{"formula": "HZO", "sg": "#65", "xc": "revTPSS", "remark": "doubtful: it includes the strain energy of another functional's geometry", "formation energy per atom [eV atom⁻¹]": -3.4}
{"formula": "BiVTe4", "sg": "#187", "xc": "DFT (PBE)", "remark": "doubtful: it includes the strain energy of another functional's geometry", "formation energy per atom [eV atom⁻¹]": 0.0}
{"formula": "MgAl2HfO6", "sg": "#123", "xc": "DFT (r2SCAN)", "formation energy per atom [eV atom⁻¹]": -3.0}
{"formula": "Pt2InAs", "sg": "#31", "xc": "DFT (PBEsol)", "remark": "doubtful: it includes the strain energy of another functional's geometry", "formation energy per atom [eV atom⁻¹]": -0.4}
{"formula": "Cd3SSeTe", "sg": "#156", "xc": "DFT (PBEsol)", "formation energy per atom [eV atom⁻¹]": -0.5}
{"formula": "IrCoSi4", "sg": "#166", "xc": "DFT (LDA)", "remark": "doubtful: it includes the strain energy of another functional's geometry", "formation energy per atom [eV atom⁻¹]": -0.5}
{"formula": "pilsenite (Bi4Te3)", "sg": "#166", "xc": "DFT (PBE)", "remark": "doubtful: it includes the strain energy of another functional's geometry", "formation energy per atom [eV atom⁻¹]": -0.2}
{"formula": "BaAl2HfO6", "sg": "#155", "xc": "vdW-DF", "remark": "doubtful: it includes the strain energy of another functional's geometry", "formation energy per atom [eV atom⁻¹]": -3.1}
{"formula": "TiHfSe4", "sg": "#74", "xc": "PET-MAD-S 1.6 (machine-learned potential)", "formation energy per atom [eV atom⁻¹]": -1.4}
{"formula": "RbGaOSe", "sg": "Pmm2", "xc": "DFT (PBEsol)", "formation energy per atom [eV atom⁻¹]": -1.1}
{"formula": "Zn3In2S6", "sg": "#156", "xc": "DFT (LDA)", "formation energy per atom [eV atom⁻¹]": -0.8}
{"formula": "SnCdSSe", "sg": "#25", "xc": "DFT (LDA)", "formation energy per atom [eV atom⁻¹]": -0.3}
{"formula": "Ge2Ga2Te5", "sg": "#164", "xc": "DFT (LDA)", "remark": "doubtful: it includes the strain energy of another functional's geometry", "formation energy per atom [eV atom⁻¹]": -0.1}
{"formula": "Ta2WRu9", "sg": "#123", "xc": "DFT (PBEsol)", "formation energy per atom [eV atom⁻¹]": -0.1}
{"formula": "NaLaTe2", "sg": "#166", "xc": "DFT (r2SCAN)", "remark": "doubtful: it includes the strain energy of another functional's geometry", "formation energy per atom [eV atom⁻¹]": -1.7}
{"formula": "zinc silicate", "sg": "#139", "expt.": "Zn2SiO4 (willemite, R-3): formation enthalpy -1636.5 kJ/mol, or -2.423 eV/atom (298 K)", "xc": "SevenNet-l3i5 (machine-learned potential)", "formation energy per atom [eV atom⁻¹]": -1.6}